[hybrid DFT (HSE06)] NbAlC₂(112̄0) surface (No. 166), 7.8 Å thick layer (remark: doubtful: it includes the strain energy of another functional's geometry): surface energy per unit area = 3.07 J/m^2
[DFT (r2SCAN)] Co₂SrPAs(100) surface (No. 107), 7.6 Å thick layer (remark: doubtful: it includes the strain energy of another functional's geometry): surface energy per unit area = 1.17 J/m^2